AlB3N4 in No. 186 was studied in DFT-PBE, where its mixing energy relative to AlN and BN in the P63mc structure equals 217.9 meV/atom.